First-principles data

C vacancy near the interface of SiO2 on the (1-100) face of 4H-SiC, on the 4H-SiC side, 1.2 Å from interface 2, site with 4 Si nearest neighbors
functional: TASK
remark: one site in one model; a metastable level in HSE06; the carrier is trapped on other atoms nearby; involves a charge that breaks a bond of the interface's own; the same calculation in HSE06 missed its lab check
transition level above valence band of 4H-SiC (-1/-2): 2.10 eV